First-principles data

formula	space group	theory	result
RbPb2YF8	Pmmm	r²SCAN	electron DOS effective mass 0.58 m₀; conduction-band effective DOS at 300 K 1.1e+19 cm^-3; gap to the next-higher conduction band 0.66 eV; effective hole mass 2.4 m₀; valence band DOS mass 2.5 m₀; 300 K effective density of valence-band states NV 9.7e+19 cm^-3
MgTe	P4/nmm	r²SCAN+rVV10	electron DOS effective mass 0.68 m₀; conduction-band effective DOS at 300 K 1.4e+19 cm^-3; gap to the next-higher conduction band 0.00 eV; effective hole mass 0.64 m₀; valence band DOS mass 0.63 m₀; 300 K effective density of valence-band states NV 1.3e+19 cm^-3
Li₂UF₅	Pmmn, No. 59	r²SCAN+U	electron DOS effective mass 0.85 m₀; conduction-band effective DOS at 300 K 2e+19 cm^-3; energy separation to the next conduction band of the same spin 0.17 eV; valence band DOS mass 45 m₀; 300 K effective density of valence-band states NV 7.6e+21 cm^-3; spacing between the uppermost valence band and the next one of like spin 0.00 eV
Na₂LiVS₄	Pmn2₁, No. 31	r²SCAN	electron DOS effective mass 2.6 m₀; conduction-band effective DOS at 300 K 1.1e+20 cm^-3; gap to the next-higher conduction band 0.13 eV; effective hole mass 1.8 m₀; valence band DOS mass 1.9 m₀; 300 K effective density of valence-band states NV 6.5e+19 cm^-3